Calculated properties

compound & space group & system & functional & surface energy per unit area [J/m^2] \\
\hline
BaPt5 & P6/mmm, #191 & (11-21) slab & DFT (r2SCAN) & 1.48 \\
ScPS & Cmcm, #63 & (010) slab & DFT (r2SCAN) & 0.39 \\
CsPaO3 & Cmmm, #65 & (110) slab & r2SCAN+rVV10 & 0.65 \\
CdZnO2 & I-42d, #122 & (110) slab & r2SCAN+rVV10 & 1.19 \\